Task: estimate the DFT-r2SCAN result for V2MgSrNa2O8 (P-3m1).
Answer: density 3.56 g/cm³, energy above competing phases -8 meV/atom and cohesive energy 5.46 eV/atom

Task: estimate the DFT-r2SCAN result for rubidium bismuth gallium fluoride (RbBiGaF7) (P-1).
Answer: density 5.27 g/cm³, energy above competing phases 34 meV/atom and cohesive energy 4.03 eV/atom